Simulation summary

crystal & functional & remark & result \\
\hline
Pm-3m VIr3(110) on Pnnm Zr2Se(100) & r2SCAN+rVV10 & - & work of interfacial separation 3.82 J/m2; shortest interfacial contact distance 2.42 Å; work function difference (VIr3 minus Zr2Se) 0.94 eV \\
amorphous Hf0.9Mg0.1O1.9 on InSb & r2SCAN meta-GGA & a learned potential made the glass; this method failed its lab check & density of the insulating layer 8.674 g cm⁻³; high-frequency dielectric constant of the insulator 4.077 \\